Cr3Si-type Mo3Sn, Ge atom occupying a Mo lattice site (Ge_Mo), sublattice concentration 1/24 by DFT (r2SCAN) => DOS near EF (about ±0.4 eV) 0.571 states/eV per atom